First-principles data

With DFT (r2SCAN), we obtain for substitutional Hg on the In site (14-fold site) in In3Y2La (P4/mmm, tetragonal) (on 1 of 12 sublattice sites) a lattice constant a of 3.790 Å, a lattice constant c of 11.62 Å, a mean distance from the doped site to its 14 nearest neighbours of 3.451 Å and a change in volume per atom of -0.262 %.